Computed values

Calculations on an interstitial Hf atom (Hf$_\text{i}$) in elemental silicon (charge 0, spin 1, about C3v symmetry, nucleus: Si with 4 Si at 2.33 to 2.35 Å, 4.54 Å from the atom with the most spin, mean of 6 alike) with DD-PBE0 on HSE06 geometries (remark: the ground state is unsure; sensitive to the k-mesh; the isotropic part lacks core polarization) yield an isotropic HFCC of ²⁹Si of -11.2 MHz and an anisotropic ²⁹Si hyperfine constant b (A∥ = a + 2b) of -0.12 MHz.